Calculated properties

oxygen vacancy with incorporated fluorine near the interface between amorphous Al2O3 and the amorphous SiO2 beneath it, 2.1 Å from interface 1 on the amorphous Al2O3 side
functional: r2SCAN meta-GGA
remark: one site in one model; a metastable level in HSE06; includes a wider rearrangement of the stack; the same calculation in HSE06 missed its lab check
(0/-1) charge transition level above the a-Al2O3 VBM: 3.37 eV